DFT results

- amorphous In-Ga-Zn oxide (In:Ga:Zn = 2:1:3), O atom (bonded to 1 In and 4 Zn at 1.90 to 2.25 Å), defect-free, quenched sample 4: LAK on r²SCAN geometries (remark: such values missed their lab check; a learned potential made the glass; the sign means little, as η is near 1) NQCC C_Q for ¹⁷O 1.05 MHz